DFT results

With SevenNet-l3i5 (machine-learned potential), we obtain for hexagonal LiZnB2 [P-6m2] (pressurized to 2 GPa) a volume of 10.0 Å³/atom. Calculations on monoclinic InAlB2N4 [Pm] with r²SCAN yield a volume of 10.3 Å³/atom.